Computed values

Within PBEsol+U, TaCrSrBaO6 (F-43m, cubic) (external pressure of 8 GPa) (remark: not the ground state) is found to have a magnetic moment of 0.3 μB/atom.
ordered CdSn0.5Ge0.5Br4 (P-1, triclinic) was studied in GW (G0W0@HSE06), where its computed band gap equals 3.8 eV.
Within DFT (PBEsol), Sc4Zr3TiIn4 (C2/m) is found to have a density of states within about 0.4 eV of the Fermi level of 1.140 states/eV per atom, a spin polarisation near the Fermi level of 5.21 %, a shear modulus (Hill average) of 45.57 GPa, a Young's modulus (Hill average) of 116.6 GPa, a highest zone-centre vibration of the computed cell of 239.5 cm⁻¹ and a largest spin moment on one atom of 1.169 μB.
Within DFT (r2SCAN), PbCu2Te3 (Imm2, orthorhombic) (fixed Cu2SnTe3 cell) is found to have a density of states within about 0.2 eV of the Fermi level of 0.468 states/eV per atom.
Within MACE-MPA-0 (machine-learned potential), TaWCN (Pm) is found to have a formation energy of -0.4 eV/atom.
Within DFT (LDA), KNaIn2Si2 (P4mm) is found to have a computed band gap of 0.0 eV.
Bi2Sc6PS3 (C2/m, monoclinic) was studied in PET-OMAD-S (machine-learned potential) (remark: without LO-TO splitting), where its highest zone-center phonon equals 321 cm-1.
ordered NbSe0.75S0.25 (P-6m2, hexagonal) (external pressure of 15 GPa) was studied in PET-OMat-S (machine-learned potential), where its volume equals 16 Å³/atom.